DFT results

PbCoMnF6 (P312), (2-1-12) surface | r²SCAN | surface energy 0.42 J/m²
Zr₅Ir₃C(112̄2) surface (P6₃/mcm) | r²SCAN | surface energy 1.82 J/m²
Li16Zn8Al16Se39 (P1), (011) surface | r2SCAN+rVV10 (remark: may be polar) | surface energy 0.72 J/m²
Mg₂Ti₃Ta₄N₉(0001) surface (R3̄m) | r²SCAN | surface energy 1.98 J/m²
YZrNi₂(112̄) surface (P2₁/m), spin polarization neglected | r²SCAN | surface energy 1.53 J/m²
Ac (actinium) (Fm3̄m), (110) face | r²SCAN | surface energy 0.68 J/m²
Mo₃Sb₂O₁₂(210) surface (Pbcn) | r²SCAN | surface energy 0.29 J/m²
NaPb3SnV3O12 (P-3), (0001) surface | r²SCAN | surface energy 0.26 J/m²